Relaxed structures from a DFT study of the reaction N-AlEt2* + NH2 → N-AlEt(NH2)* + Et (ligand's substitution by a radical; following N-H* + AlEt3 → N-AlEt2* + C2H6; the grafted Al is bonded to one N and one NH2 of the surface) on AlN(10-10), with one NH2 on each top Al and one H on each top N

They can include metastable forms and reference structures, such as a clean host or a free molecule. Learned potentials proposed many of the starting structures, and made any amorphous part.

A slab (Al49C2H42N61), relaxed in r2SCAN+rVV10 with the first 72 atoms held:
154
Lattice="10.556 0 0 -4.6852 8.7729 0 0 0 30" pbc="T T F"
H 1.182 0.505 6
H 3.92 1.971 6
H 6.657 3.428 6
H -1.161 4.895 6
H 1.577 6.352 6
H 4.315 7.818 6
H 2.739 0.37 6.476
H 5.476 1.83 6.475
H 8.215 3.294 6.476
H 0.396 4.754 6.476
H 3.135 6.218 6.476
H 5.872 7.679 6.476
N 1.778 0.233 6.77
N 4.515 1.695 6.77
N 7.253 3.156 6.77
N -0.566 4.62 6.77
N 2.173 6.081 6.771
N 4.91 7.544 6.77
H 8.093 1.277 7.665
H 0.274 2.738 7.665
H 3.012 4.201 7.665
H 5.75 5.662 7.665
H -2.068 7.125 7.665
H 0.67 8.586 7.665
Al 1.391 0.721 8.49
Al 4.128 2.183 8.49
Al 6.866 3.645 8.49
Al -0.952 5.107 8.49
Al 1.786 6.569 8.49
Al 4.524 8.031 8.49
N 8.298 0.921 8.608
N 0.48 2.384 8.607
N 3.218 3.846 8.607
N 5.956 5.308 8.607
N -1.863 6.77 8.607
N 0.875 8.232 8.607
N 3.023 0.95 9.423
N 5.761 2.412 9.423
N -2.057 3.875 9.423
N 0.681 5.337 9.423
N 3.418 6.799 9.423
N -4.4 8.261 9.423
Al 6.633 0.752 9.457
Al 9.371 2.214 9.457
Al 1.553 3.676 9.457
Al 4.29 5.138 9.457
Al 7.028 6.6 9.457
Al -0.79 8.062 9.457
Al 0.003 0.001 11.213
N 6.924 0.212 11.232
Al 2.741 1.463 11.213
N -0.894 1.674 11.232
Al 5.479 2.925 11.213
N 1.844 3.136 11.232
Al -2.339 4.387 11.213
N 4.581 4.598 11.232
Al 0.398 5.849 11.213
N -3.237 6.06 11.232
Al 3.136 7.311 11.213
N -0.499 7.522 11.232
Al 5.278 0.001 12.131
N 1.648 0.214 12.116
Al 8.016 1.463 12.131
N 4.386 1.676 12.116
Al 0.198 2.925 12.131
N 7.124 3.138 12.116
Al 2.936 4.387 12.131
N -0.694 4.6 12.116
Al 5.673 5.849 12.131
N 2.043 6.062 12.116
Al -2.145 7.311 12.131
N 4.781 7.524 12.116
Al 1.368 0.732 13.906
N 8.294 0.943 13.917
Al 4.109 2.193 13.902
N 0.476 2.408 13.921
Al 6.848 3.658 13.904
N 3.213 3.868 13.92
Al -0.966 5.122 13.908
N 5.95 5.331 13.921
Al 1.766 6.58 13.912
N -1.867 6.792 13.917
Al 4.497 8.04 13.91
N 0.871 8.252 13.921
Al 6.655 0.724 14.819
N 3.019 0.94 14.799
Al 9.384 2.193 14.819
N 5.757 2.401 14.795
Al 1.567 3.661 14.821
N -2.058 3.872 14.797
Al 4.3 5.122 14.82
N 0.676 5.335 14.823
Al -3.514 6.585 14.815
N 3.406 6.793 14.822
Al -0.774 8.034 14.819
N 6.144 8.254 14.802
Al 10.531 0.021 16.578
N 6.933 0.197 16.61
Al 2.726 1.494 16.566
N 9.645 1.671 16.608
Al 5.459 2.954 16.561
N 1.838 3.145 16.61
Al -2.348 4.422 16.565
N 4.572 4.606 16.608
Al 0.431 5.869 16.621
N -3.225 6.077 16.604
Al 3.11 7.292 16.625
N -0.496 7.513 16.615
N 1.647 0.213 17.401
N 4.402 1.649 17.409
N 7.132 3.133 17.38
N -0.684 4.58 17.434
N 4.802 7.495 17.437
Al 7.999 1.463 17.539
Al 0.203 2.888 17.532
Al 2.933 4.381 17.545
Al 5.7 5.814 17.53
Al -2.147 7.326 17.533
Al 0.602 8.764 17.486
N 2.043 6.058 17.569
H 1.471 0.605 18.338
H 4.226 2.054 18.341
H 6.927 3.509 18.315
H -0.839 4.845 18.408
H 4.61 7.742 18.416
N 0.434 2.275 19.242
N 3.237 3.694 19.223
N 5.955 5.231 19.232
N 8.01 1.144 19.325
N -1.97 7.139 19.338
N 0.856 8.233 19.272
Al 1.791 6.534 19.42
H 2.564 3.005 19.543
H -0.338 1.69 19.552
H 6.093 0.191 19.73
H 5.43 4.492 19.677
H -0.069 8.152 19.702
H 8.222 0.249 19.762
H 6.666 5.599 19.845
H -1.559 6.382 19.863
H -2.625 7.618 19.942
H 8.14 1.892 19.992
H 0.625 2.921 19.996
H 3.437 4.298 20.009
H 4.251 6.412 20.026
N 3.414 6.971 20.177
H -0.229 4.961 20.32
C 0.68 5.455 20.689
H 1.317 4.625 21.02
H 3.398 7.2 21.165
H -0.37 7.105 21.693
C 0.322 6.292 21.93
H 1.212 6.757 22.365
H -0.142 5.699 22.724

A slab (Al49C2H42N61), relaxed in r2SCAN+rVV10 with the first 72 atoms held:
154
Lattice="10.556 0 0 -4.6852 8.7729 0 0 0 30" pbc="T T F"
H 1.182 0.505 6
H 3.92 1.971 6
H 6.657 3.428 6
H -1.161 4.895 6
H 1.577 6.352 6
H 4.315 7.818 6
H 2.739 0.37 6.476
H 5.476 1.83 6.475
H 8.215 3.294 6.476
H 0.396 4.754 6.476
H 3.135 6.218 6.476
H 5.872 7.679 6.476
N 1.778 0.233 6.77
N 4.515 1.695 6.77
N 7.253 3.156 6.77
N -0.566 4.62 6.77
N 2.173 6.081 6.771
N 4.91 7.544 6.77
H 8.093 1.277 7.665
H 0.274 2.738 7.665
H 3.012 4.201 7.665
H 5.75 5.662 7.665
H -2.068 7.125 7.665
H 0.67 8.586 7.665
Al 1.391 0.721 8.49
Al 4.128 2.183 8.49
Al 6.866 3.645 8.49
Al -0.952 5.107 8.49
Al 1.786 6.569 8.49
Al 4.524 8.031 8.49
N 8.298 0.921 8.608
N 0.48 2.384 8.607
N 3.218 3.846 8.607
N 5.956 5.308 8.607
N -1.863 6.77 8.607
N 0.875 8.232 8.607
N 3.023 0.95 9.423
N 5.761 2.412 9.423
N -2.057 3.875 9.423
N 0.681 5.337 9.423
N 3.418 6.799 9.423
N -4.4 8.261 9.423
Al 6.633 0.752 9.457
Al 9.371 2.214 9.457
Al 1.553 3.676 9.457
Al 4.29 5.138 9.457
Al 7.028 6.6 9.457
Al -0.79 8.062 9.457
Al 0.003 0.001 11.213
N 6.924 0.212 11.232
Al 2.741 1.463 11.213
N -0.894 1.674 11.232
Al 5.479 2.925 11.213
N 1.844 3.136 11.232
Al -2.339 4.387 11.213
N 4.581 4.598 11.232
Al 0.398 5.849 11.213
N -3.237 6.06 11.232
Al 3.136 7.311 11.213
N -0.499 7.522 11.232
Al 5.278 0.001 12.131
N 1.648 0.214 12.116
Al 8.016 1.463 12.131
N 4.386 1.676 12.116
Al 0.198 2.925 12.131
N 7.124 3.138 12.116
Al 2.936 4.387 12.131
N -0.694 4.6 12.116
Al 5.673 5.849 12.131
N 2.043 6.062 12.116
Al -2.145 7.311 12.131
N 4.781 7.524 12.116
Al 1.368 0.732 13.905
N 8.295 0.942 13.917
Al 4.109 2.193 13.901
N 0.476 2.407 13.921
Al 6.848 3.657 13.904
N 3.213 3.867 13.919
Al -0.965 5.122 13.908
N 5.95 5.33 13.92
Al 1.767 6.579 13.912
N -1.867 6.792 13.917
Al 4.497 8.039 13.91
N 0.871 8.252 13.921
Al 6.655 0.724 14.819
N 3.02 0.94 14.798
Al 9.384 2.192 14.819
N 5.757 2.4 14.795
Al 1.566 3.66 14.821
N -2.057 3.871 14.796
Al 4.3 5.122 14.82
N 0.676 5.335 14.825
Al -3.514 6.585 14.815
N 3.405 6.792 14.823
Al -0.774 8.034 14.819
N 6.144 8.254 14.802
Al 10.531 0.02 16.577
N 6.934 0.197 16.61
Al 2.726 1.493 16.565
N 9.646 1.671 16.609
Al 5.46 2.953 16.561
N 1.838 3.145 16.61
Al -2.348 4.421 16.564
N 4.572 4.606 16.606
Al 0.431 5.869 16.623
N -3.225 6.075 16.603
Al 3.109 7.291 16.628
N -0.497 7.512 16.614
N 1.647 0.213 17.398
N 4.402 1.647 17.409
N 7.132 3.132 17.379
N -0.685 4.58 17.435
N 4.803 7.494 17.438
Al 7.999 1.463 17.539
Al 0.204 2.888 17.533
Al 2.933 4.383 17.541
Al 5.701 5.813 17.529
Al -2.148 7.326 17.532
Al 0.603 8.761 17.486
N 2.042 6.057 17.575
H 1.467 0.605 18.334
H 4.23 2.049 18.342
H 6.926 3.515 18.312
H -0.846 4.844 18.408
H 4.612 7.741 18.417
N 0.437 2.268 19.241
N 3.232 3.703 19.221
N 5.964 5.218 19.227
N 8.016 1.146 19.326
N -1.979 7.14 19.336
N 0.87 8.231 19.27
Al 1.801 6.523 19.435
H 2.578 2.993 19.534
H -0.343 1.699 19.559
H 6.12 0.188 19.715
H 5.418 4.497 19.676
H -0.047 8.158 19.715
H 8.236 0.255 19.766
H 6.65 5.607 19.854
H -1.607 6.371 19.872
H -2.612 7.657 19.933
H 8.128 1.898 19.992
H 0.665 2.897 20
H 3.428 4.298 20.015
H 4.264 6.408 20.028
N 3.428 6.969 20.177
H -0.135 4.858 20.266
C 0.619 5.518 20.716
H 0.032 6.319 21.189
H 3.412 7.197 21.166
H 1.842 3.86 21.493
C 1.313 4.747 21.849
H 2.063 5.367 22.348
H 0.611 4.41 22.618

A slab (Al49C2H42N61), relaxed in r2SCAN+rVV10 with the first 72 atoms held:
154
Lattice="10.556 0 0 -4.6852 8.7729 0 0 0 30" pbc="T T F"
H 1.182 0.505 6
H 3.92 1.971 6
H 6.657 3.428 6
H -1.161 4.895 6
H 1.577 6.352 6
H 4.315 7.818 6
H 2.739 0.37 6.476
H 5.476 1.83 6.475
H 8.215 3.294 6.476
H 0.396 4.754 6.476
H 3.135 6.218 6.476
H 5.872 7.679 6.476
N 1.778 0.233 6.77
N 4.515 1.695 6.77
N 7.253 3.156 6.77
N -0.566 4.62 6.77
N 2.173 6.081 6.771
N 4.91 7.544 6.77
H 8.093 1.277 7.665
H 0.274 2.738 7.665
H 3.012 4.201 7.665
H 5.75 5.662 7.665
H -2.068 7.125 7.665
H 0.67 8.586 7.665
Al 1.391 0.721 8.49
Al 4.128 2.183 8.49
Al 6.866 3.645 8.49
Al -0.952 5.107 8.49
Al 1.786 6.569 8.49
Al 4.524 8.031 8.49
N 8.298 0.921 8.608
N 0.48 2.384 8.607
N 3.218 3.846 8.607
N 5.956 5.308 8.607
N -1.863 6.77 8.607
N 0.875 8.232 8.607
N 3.023 0.95 9.423
N 5.761 2.412 9.423
N -2.057 3.875 9.423
N 0.681 5.337 9.423
N 3.418 6.799 9.423
N -4.4 8.261 9.423
Al 6.633 0.752 9.457
Al 9.371 2.214 9.457
Al 1.553 3.676 9.457
Al 4.29 5.138 9.457
Al 7.028 6.6 9.457
Al -0.79 8.062 9.457
Al 0.003 0.001 11.213
N 6.924 0.212 11.232
Al 2.741 1.463 11.213
N -0.894 1.674 11.232
Al 5.479 2.925 11.213
N 1.844 3.136 11.232
Al -2.339 4.387 11.213
N 4.581 4.598 11.232
Al 0.398 5.849 11.213
N -3.237 6.06 11.232
Al 3.136 7.311 11.213
N -0.499 7.522 11.232
Al 5.278 0.001 12.131
N 1.648 0.214 12.116
Al 8.016 1.463 12.131
N 4.386 1.676 12.116
Al 0.198 2.925 12.131
N 7.124 3.138 12.116
Al 2.936 4.387 12.131
N -0.694 4.6 12.116
Al 5.673 5.849 12.131
N 2.043 6.062 12.116
Al -2.145 7.311 12.131
N 4.781 7.524 12.116
Al 1.369 0.732 13.904
N 8.294 0.943 13.918
Al 4.109 2.193 13.901
N 0.476 2.408 13.921
Al 6.847 3.659 13.905
N 3.214 3.869 13.92
Al -0.966 5.122 13.911
N 5.949 5.331 13.921
Al 1.765 6.579 13.913
N -1.867 6.792 13.917
Al 4.496 8.04 13.908
N 0.872 8.253 13.921
Al 6.654 0.727 14.819
N 3.019 0.94 14.795
Al -1.174 2.198 14.815
N 5.755 2.402 14.798
Al 1.566 3.664 14.82
N -2.061 3.873 14.802
Al 4.301 5.123 14.821
N 0.677 5.337 14.824
Al -3.511 6.582 14.819
N 3.405 6.794 14.825
Al -0.773 8.033 14.819
N 6.143 8.252 14.797
Al 10.532 0.027 16.564
N 6.932 0.207 16.615
Al 2.724 1.495 16.562
N 9.644 1.676 16.603
Al 5.458 2.954 16.566
N 1.843 3.152 16.606
Al -2.344 4.422 16.577
N 4.578 4.611 16.611
Al 0.426 5.86 16.628
N -3.224 6.075 16.609
Al 3.097 7.296 16.623
N -0.491 7.509 16.61
N 1.645 0.204 17.38
N 4.397 1.648 17.41
N 7.121 3.139 17.399
N -0.685 4.567 17.438
N 4.79 7.506 17.435
Al 8.006 1.476 17.532
Al 0.212 2.885 17.529
Al 2.94 4.39 17.541
Al 5.701 5.826 17.533
Al -2.136 7.328 17.539
Al 0.597 8.761 17.486
N 2.045 6.062 17.575
H 1.444 0.586 18.314
H 4.158 2.016 18.343
H 6.895 3.508 18.334
H -0.786 4.862 18.417
H 4.661 7.787 18.408
N 0.558 2.342 19.229
N 3.337 3.763 19.221
N 6.088 5.287 19.241
N 8.067 1.23 19.336
N -1.881 7.137 19.325
N 0.895 8.248 19.27
Al 1.791 6.522 19.437
H 4.289 3.912 19.536
H 6.996 5.617 19.557
H 6.158 0.199 19.705
H 1.461 2.384 19.678
H -0.022 8.193 19.722
H -0.147 1.973 19.849
H -1.255 6.463 19.764
H 8.494 0.488 19.87
H 8.007 2.045 19.933
H 2.731 3.929 20.013
H 0.511 4.413 20.025
H 5.44 5.446 20.001
H -2.564 7.461 19.995
N 0.516 5.419 20.18
H 4.255 7.189 20.259
C 3.286 6.942 20.714
H 0.34 5.555 21.17
H 2.958 7.881 21.184
H 3.959 4.997 21.495
C 3.536 5.939 21.851
H 2.604 5.681 22.361
H 4.221 6.329 22.611
